PbMo2O5(SeO3)2 (P-1) was studied in r2SCAN+rVV10, where its C44 equals 31.4 GPa, its C55 equals 22.0 GPa, its C66 equals 23.9 GPa, its C14 equals 4.6 GPa, its C15 equals 9.9 GPa and its C16 equals 10.7 GPa.
CaLaSi3 (Cmcm) was studied in r²SCAN, where its number of electrons in occupied 5d states per La atom equals 2.3, its lanthanum 5d band centre (filled states only, Fermi level at zero) equals -2.54 eV, its number of electrons in occupied 4f states per La atom equals 0.2, its lanthanum 4f band centre (filled states only, Fermi level at zero) equals -1.36 eV, its number of electrons in occupied 3p states per Si atom equals 3.0 and its silicon 3p band centre (filled states only, Fermi level at zero) equals -3.57 eV.